DFT results

Hf₄SnC₂Se (P6̄m2); MS1; cell volume per atom: 16 Å³/atom
Nb₅Ag (Cmmm), +3% strain applied along the [100] axis; SG4; cell volume per atom: 18 Å³/atom
Sr₂CaO₃ (P3̄m1), +1% (0001) biaxial strain; DFT-r2SCAN; cell volume per atom: 16 Å³/atom
TaNb5Fe2 (I4/mmm); DFT-HSE06; cell volume per atom: 17 Å³/atom